Simulation summary

Within optB88-vdW, monoclinic hafnium triselenide [P2₁/m] (+1.5% uniaxial strain along [010]) (remark: doubtful: the smearing may have much effect on the result; without LO-TO splitting) is found to have a highest optical phonon frequency at Γ of 268 cm^-1. When unstrained HfSe3 (P21/m) is measured, the highest zone-centre phonon is 296 cm⁻¹ (Ag diatomic Se-Se stretch, Raman).
Within r2SCAN, Ca3PbS4 [P4/mmm] is found to have a softest optical mode frequency at q = 0 (negative if unstable) of 54.58 cm^-1, a direction-averaged optical dielectric constant of 6.596 and an orientationally averaged refractive index in the long-wavelength limit of 2.568.
Within HSE06, tetragonal Zn₃Rh₂Ni [P4/mmm] is found to have a volume per atom of 12.9 Å^3/atom.
Within r²SCAN+D3(BJ), orthorhombic Mo₄N₃ [Cmmm] is found to have an E_f of -0.41 eV per atom.
Within PBEsol, orthorhombic Cd₂PbSe₃ [Imm2] is found to have a volume per atom of 31.3 Å^3/atom.
orthorhombic Sc₃Te [Cmcm] was studied in r2SCAN (remark: without LO-TO splitting), where its highest optical phonon frequency at Γ equals 241 cm^-1.
Within OFR2, L12 Cu3Al [Pm-3m] is found to have a N(E) within ~0.2 eV of EF of 0.297 states/eV per atom and an avg. Fermi velocity vF of 10.56 10⁵ m/s.
hexagonal Zr₂Hf [P6̄m2] was studied in r2SCAN, where its calculated bandgap energy equals 0.00 eV. Experimentally, Zr2Hf (phase not stated) has a band gap of 0 eV (a metal, no gap).
rhombohedral H₃SBr [R3m] was studied in PBEsol+D4, where its volume per atom equals 14.3 Å^3/atom.
Within HSE06, triclinic Cd₅MgS₄Te₂ [P1] is found to have a volume per atom of 28.0 Å^3/atom.
SrRhO6I [P312] was studied in BLYP, where its softest optical mode frequency at q = 0 (negative if unstable) equals 110.7 cm^-1.
Within r2SCAN, tetragonal AuTiSc₂C [P4/mmm] (at 4 GPa) is found to have a softest optical mode frequency at q = 0 (negative if unstable) of 94.81 cm^-1.